When Pt at the vanadium position (Pt<sub>V</sub>) in B-vanadia in C2/c (dopant: Pt, 12.5%) is calculated with DD-PBE0, the calculated largest eigenvalue gap in the neighborhood of the Fermi level is 1.220 eV, the calculated ε(lowest unoccupied) − ε(highest occupied) is 0.786 eV, the total spin magnetic moment of the cell is 1 Bohr magnetons and the maximum site-projected spin moment is 0.295 Bohr magnetons. Measurements on undoped V2O5 (Pmmn) find a band gap of 2.1 eV.
When Ti at the Fe position (TiFe) in MgFe<sub>2</sub>O<sub>4</sub> (magnesium ferrite) in P2/m (1-in-8 replacement) is calculated with r²SCANh, the calculated largest eigenvalue gap in the neighborhood of the Fermi level is 1.406 eV, the calculated ε(lowest unoccupied) − ε(highest occupied) is 1.008 eV, the total spin magnetic moment of the cell is 4 Bohr magnetons and the maximum site-projected spin moment is 3.843 Bohr magnetons.